Computed values

compound; symmetry; functional; colour CIELAB (L*); colour CIELAB (a*); colour CIELAB (b*); colour CIELAB (C*)
HfZn₁₂; I4/mmm; r²SCAN; 82; -1; -4; 4
VCrC2; R-3m; r²SCAN; 81; -4; 5; 7
Y₂Pt₂Si; C2/c; r²SCAN; 75; -1; 9; 9
Hf4InGe7; I-4m2; r²SCAN; 80; 0.00; 1; 1
CaRuGe₂; P2₁/m; r²SCAN; 72; -1; -2; 2
CaRh₆GeAs₃; P-6m2; r²SCAN; 77; 1; -2; 3
La2AgSi2; P4/mbm; r²SCAN; 74; 0.00; -2; 2
Ti₆IrN₄; Cmcm; r²SCAN; 78; -1; 3; 3
TbNiGa₂; Cmcm; r²SCAN; 77; 4; 6; 8
Zr₅Ga₂Sb₂; Cmce; r²SCAN; 73; -1; 4; 4
SrZnIn; Pnma; r²SCAN; 82; -2; 8; 8
La₂PtZn₂; C2/m; r²SCAN; 80; 3; 11; 12